First-principles data

| formula | space group | theory | remark | result |
|---|---|---|---|---|
| RbCu2AuS2 | C2/m | r2SCAN+rVV10 | - | splitting of the top two valence bands 0.08 eV |
| Ca2NiZn | P21/m | r²SCAN | - | density of states at the Fermi level 0.57 per eV per atom |
| K2CdSbH | P21/m | r2SCAN+rVV10 shifted to the HSE06 gap | - | refractive index n at 43° from [100] (λ = 589 nm) 2.64; 589 nm refractive index for polarization 25° off the c-axis 3.09; b-axis refractive index at 589 nm 3.47 |
| Hf2Ga2Al3 | C2/m | r²SCAN | - | bulk elastic modulus 119 GPa |
| TlCrGe2Cl8 | P-3 | r2SCAN+U+rVV10 | - | average net Bader charge per Tl atom 0.81 e; average net Bader charge per Cr atom 1.65 e; average net Bader charge per Ge atom 1.19 e; average net Bader charge per Cl atom -0.60 e |
| PrNdCl3 | C2/m | r2SCAN+rVV10 | 4f levels left out | computed minimum direct band gap 0.69 eV |
| Cu15AuZn4 | P4/mmm | r²SCAN | - | unscreened plasma frequency 7.59 eV; root-mean-square Fermi velocity 9.83 ×10⁵ m/s; figure of merit ρ0λ 8.69 ×10⁻¹⁶ Ω m²; ħω_p,min 7.06 eV; maximum plasma energy ħω_p 7.84 eV; product of resistivity and electron mean free path along the most favourable axis 8.24 ×10⁻¹⁶ Ω m² |
| ScZrMnSi2 | C2/m | r²SCAN | - | C11 221 GPa; C12 73.1 GPa; C13 51.6 GPa; C22 215 GPa; C23 69.4 GPa; C33 248 GPa |
| Ti2CrIr | P4/mmm | r²SCAN | - | log-log slope of magnetic moment versus volume 3.28; B 187 GPa |
| BaHfS3 | C2/m | r2SCAN+rVV10 | - | C11 78.9 GPa; C12 25.9 GPa; C13 18.9 GPa; C22 88.4 GPa; C23 18.5 GPa; C33 151 GPa |
| CdCoPuO6 | P-31c | r2SCAN+U | - | ab-plane hole mass 3.0 m₀; mh* (∥ c) 2.3 m₀ |
| Y2ScAlO6 | P21/c | r²SCAN | - | energy above hull (E_hull) 31 meV per atom; crystal binding energy relative to isolated atoms 7.02 eV per atom; theoretical density 5.12 g/cc |
| LaYBi | I4/mmm | r2SCAN+rVV10 | - | saturation magnetization 0.069 T; spin polarization ratio at the Fermi level 1 % |
| NiCo(PO4)2 | P21/m | r2SCAN+U | - | P–O nearest-neighbor distance 1.51 Å; Ni–O nearest-neighbor distance 1.86 Å; Co–O nearest-neighbor distance 1.93 Å |
| Ba2GeSi2 | C2/m | r²SCAN | - | absorptive part of the interband relative permittivity at 0.5 eV 25; absorptive part of the interband relative permittivity at 0.75 eV 27; absorptive part of the interband relative permittivity at 1 eV 19; absorptive part of the interband relative permittivity at 1.25 eV 18; absorptive part of the interband relative permittivity at 1.5 eV 14; absorptive part of the interband relative permittivity at 2 eV 12 |
| Ba2Mg12Pt7 | P-6 | r²SCAN | - | occupation n_5p per Ba atom 6.0; centroid of the occupied Ba 5p PDOS (EF = 0) -13.56 eV; occupation n_5d per Pt atom 9.5; centroid of the occupied Pt 5d PDOS (EF = 0) -3.17 eV |